{"compound": "VOCl3", "space_group": "#62", "method": "r2SCAN+rVV10", "distance to the next valence band [eV]": 0.00}
{"compound": "Zr6PtSi2", "space_group": "#189", "method": "r²SCAN", "energy of formation [eV/atom]": -0.75}
{"compound": "Ba2InPuO6", "space_group": "P-1", "method": "r²SCAN", "nearest neighbours (Pu–O) [Å]": 2.13, "nearest neighbours (In–O) [Å]": 2.17, "nearest neighbours (Ba–O) [Å]": 2.75}
{"compound": "Sr2Pt6BSb", "space_group": "#166", "method": "r²SCAN", "electrons per atom (filled shells, Pt 5d)": 9.1, "band centre from the Fermi level (filled shells, Pt 5d) [eV]": -3.35, "electrons per atom (filled shells, B 2p)": 2.8, "band centre from the Fermi level (filled shells, B 2p) [eV]": -5.22, "electrons per atom (filled shells, Sb 5s)": 1.5, "band centre from the Fermi level (filled shells, Sb 5s) [eV]": -10.94}
{"compound": "Y2CuSe4", "space_group": "#11", "method": "r²SCAN", "mean Bader charge (Y) [e]": 1.96, "mean Bader charge (Cu) [e]": 0.34, "mean Bader charge (Se) [e]": -1.07}
{"compound": "KRh2Se4", "space_group": "#10", "method": "r2SCAN+rVV10", "unscreened plasma energy of free electrons [eV]": 1.48, "least unscreened plasma energy over polarisations [eV]": 0.83, "lowest plasmon [eV]": 5.14, "sunlight absorbed by an opaque piece [%]": 65, "daylight through a 10 nm film [%]": 35, "width of hyperbolic range [eV]": 0.00}
{"compound": "K4UTa3O12", "space_group": "#229", "method": "r2SCAN+U", "sizes of spin moments (with spin-orbit coupling, U) [μB]": 0.82}
{"compound": "YCr2Si2", "space_group": "I4/mmm", "method": "r²SCAN", "resistivity times mean free path along worst axis [×10⁻¹⁶ Ω m²]": 25.8}
{"compound": "Sc4MgAgGa2", "space_group": "R-3m", "method": "r²SCAN", "field gradient Vzz (Mg) [×10²¹ V/m²]": -0.38, "field gradient's asymmetry (Mg)": 0.00, "quadrupole coupling size (Mg) [MHz]": 1.81, "highest NQR line (Mg) [MHz]": 0.544, "field gradient Vzz (Ag) [×10²¹ V/m²]": 2.63, "field gradient's asymmetry (Ag)": 0.00}
{"compound": "Sr2AgGe3", "space_group": "#69", "method": "r²SCAN", "electrons per atom (filled shells, Ag 4d)": 9.8, "band centre from the Fermi level (filled shells, Ag 4d) [eV]": -5.53, "electrons per atom (filled shells, Ge 4s)": 1.5, "band centre from the Fermi level (filled shells, Ge 4s) [eV]": -8.90, "electrons per atom (filled shells, Ge 4p)": 3.4, "band centre from the Fermi level (filled shells, Ge 4p) [eV]": -2.78}
{"compound": "V2Rh3In", "space_group": "P4/mmm", "method": "r²SCAN", "energy of formation [eV/atom]": -0.43}
{"compound": "Li4NiRhO6", "space_group": "#5", "method": "r2SCAN+U", "nearest neighbours (Ni–O) [Å]": 1.89, "nearest neighbours (Rh–O) [Å]": 1.94, "nearest neighbours (Li–O) [Å]": 2.02}